Simulation summary

Task: estimate the r2SCAN meta-GGA result for SrHfSi2O7 (C2).
Answer: elastic stiffness constant C46 25.5 GPa

Task: estimate the r2SCAN meta-GGA result for Heusler Co₂HfSn.
Answer: Raman shift Δν̃ of the most intense peak 202 cm-1